DFT results

VTe2H (R3m), neutral vanadium vacancy defect (Va_V), supercell size: 28 atoms
functional: PBEsol+SOC
remark: doubtful: the moment doesn't fit the electron count, so bands are partly filled on this k-mesh
net spin magnetisation per cell: 0.874 Bohr magnetons
maximum site-projected spin moment: 0.092 Bohr magnetons
max. abs. orbital moment on a single atom: 0.009 Bohr magnetons

BaMg2As2 (I4/mmm)
functional: PBEsol
volume: 25.0 Å³/atom

AgCu3 (P4/mmm), neutral Cu vacancy (next to 4 Ag and 8 Cu), 32-atom cell, Cu-rich
functional: HSE06
remark: doubtful: it includes the strain energy of another functional's geometry
formation energy E_f: 0.76 eV

MgGaAlSe3Te (P1), neutral gallium antisite on the aluminum site (Ga_Al), 35-atom simulation cell, with respect to the elemental phases
functional: WC
remark: doubtful: it includes the strain energy of another functional's geometry
formation energy E_f: 0.62 eV

ScZrRuIn (P4mm)
functional: PET-MAD-S 1.6 (machine-learned potential)
B0: 80 GPa

CuMn5S8 (F-43m)
functional: r2SCAN
DOS near EF (about ±0.4 eV): 0.539 states/eV per atom
spin polarization near the Fermi level: 41.85 %
maximum site-projected spin moment: 3.759 Bohr magnetons

Nb6Zn2Mg3In (I4mm)
functional: PET-OMat-S (machine-learned potential)
heat of formation: 0.08 eV per atom

CrAl7 (Fm-3m), neutral chromium vacancy defect (v_Cr), supercell size: 32 atoms
functional: PBEsol
DOS near EF (about ±0.4 eV): 0.474 states/eV per atom
spin polarization near the Fermi level: -2.04 %
net spin magnetisation per cell: 7.649 Bohr magnetons
maximum site-projected spin moment: 2.522 Bohr magnetons

CaSiN2 (I-42d), neutral calcium vacancy defect (v_Ca), supercell size: 64 atoms
functional: r2SCAN+D4
theoretical width of the largest electronic gap close to EF: 4.310 eV
theoretical E_gap (HOMO-LUMO): 0.000 eV
experimental value: undoped CaSiN2 (orthorhombic, Pbca): optical gap 4.16 eV (approximate value, diffuse reflection spectrum)

RhNi4Cu15 (P4/mmm)
functional: r2SCAN
lattice constant a: 3.564 Å
cell length c: 17.85 Å

MoCo5 (P-62m)
functional: HSE06
DOS near EF (about ±0.2 eV): 0.464 states/eV per atom
spin polarization near the Fermi level: -9.16 %
maximum site-projected spin moment: 2.016 Bohr magnetons

Sb2S3, neutral antimony vacancy defect (v_Sb) (3-fold site) in a sheet, supercell size: 30 atoms
functional: PBEsol
remark: doubtful: the cell isn't fully relaxed
electron affinity (EA): 5.46 eV

Ruddlesden-Popper Ba2SnO4, substitutional silicon impurity at the oxygen site (Si_O) (next to 1 Sn), substitution level 1/20
functional: HSE06
lattice constant a: 4.203 Å
cell length c: 13.58 Å
average distance from the dopant atom to the nearest neighboring atom: 2.489 Å
relative change in mean atomic volume: 4.930 %

SnSi6CGe6 (Cm), Bi substituting for Ge (site 6 of 6), 1 in 18
functional: PBEsol
DOS near EF (about ±0.4 eV): 0.112 states/eV per atom

ZrPd5In4 (P4/mmm)
functional: PBEsol
heat of formation: -0.56 eV per atom

stannite Cu2CdSnSe4 (I-42m), substitutional manganese impurity at the copper site (Mn_Cu), substitution level 1/10
functional: r2SCAN
remark: doubtful: the moment doesn't fit the electron count, so bands are partly filled on this k-mesh
net spin magnetisation per cell: 4.38 Bohr magnetons
maximum site-projected spin moment: 4.371 Bohr magnetons